Computed values

| Compound | Symmetry | Method | Result |
|---|---|---|---|
| RbCuPdSe5 | P2_1/m, monoclinic | r²SCAN | Cu quadrupolar coupling magnitude 17.6 MHz; highest ν_NQR(Cu) 8.80 MHz |
| Ca2GaAlO5 | Ima2 | r²SCAN | Ga quadrupolar coupling magnitude 36.2 MHz; highest ν_NQR(Ga) 18.2 MHz; V_zz(Al) 3.03 ×10²¹ V/m²; Al-site field-gradient asymmetry parameter 0.13; Al quadrupolar coupling magnitude 10.7 MHz; highest ν_NQR(Al) 3.21 MHz |
| Cs4GeSe4 | P4_2/nmc, tetragonal | r2SCAN+rVV10 | Ge quadrupolar coupling magnitude 4.12 MHz; highest ν_NQR(Ge) 0.686 MHz; V_zz(Se) 36.6 ×10²¹ V/m²; Se-site field-gradient asymmetry parameter 0.13 |
| C14H19NO5S | P2_1, monoclinic | r2SCAN+rVV10 | S quadrupolar coupling magnitude 10.1 MHz; highest ν_NQR(S) 5.33 MHz |
| Ba2HfVO6 | I4/mmm | r2SCAN+U | Hf quadrupolar coupling magnitude 1038 MHz; highest ν_NQR(Hf) 222 MHz; V_zz(V) 4.30 ×10²¹ V/m²; V-site field-gradient asymmetry parameter 0.00; V quadrupolar coupling magnitude 5.41 MHz; highest ν_NQR(V) 1.16 MHz |
| VPd2Pt5 | Pbam, orthorhombic | r²SCAN | Pd quadrupolar coupling magnitude 41.3 MHz; highest ν_NQR(Pd) 12.4 MHz |
| C18H14N4OS | P2_1, monoclinic | r2SCAN+rVV10 | S quadrupolar coupling magnitude 35.8 MHz; highest ν_NQR(S) 19.3 MHz |
| In2GeI8 | C2/m, monoclinic | r2SCAN+rVV10 | Ge quadrupolar coupling magnitude 10.2 MHz; highest ν_NQR(Ge) 1.68 MHz |
| Ba3AgSbO6 | R-3c, rhombohedral | r²SCAN | O quadrupolar coupling magnitude 4.20 MHz; highest ν_NQR(O) 1.22 MHz |
| Zr6ZnAl | P4/mmm, tetragonal | r²SCAN | Al quadrupolar coupling magnitude 0.292 MHz; highest ν_NQR(Al) 0.088 MHz |
| LuCu6O8Br | Fm-3m | r²SCAN | Cu quadrupolar coupling magnitude 35.8 MHz; highest ν_NQR(Cu) 17.9 MHz; V_zz(Br) 1.12 ×10²¹ V/m²; Br-site field-gradient asymmetry parameter 0.91; Br quadrupolar coupling magnitude 8.37 MHz; highest ν_NQR(Br) 4.73 MHz |
| ZrAl2Si | I4/mmm, tetragonal | r²SCAN | Al quadrupolar coupling magnitude 0.968 MHz; highest ν_NQR(Al) 0.291 MHz; V_zz(Si) 6.53 ×10²¹ V/m²; Si-site field-gradient asymmetry parameter 0.00 |